Simulation summary

polar orthorhombic (Pca21) HfO2 with Si on 3.12% of the cation sites and Ce on 3.12% of the cation sites, stress-free, one quasi-random Hf30SiCeO64 cell, single domain, axis 1 the long one and 3 along the polarization as counted from fluorite / HSE06 (remark: not checked against measurements; uncertain, as one strain is very soft) / d33: -2.1 pm/V / d31: -6.9 pm/V / d32: -1.6 pm/V / d15: -4.7 pm/V / d24: 26.9 pm/V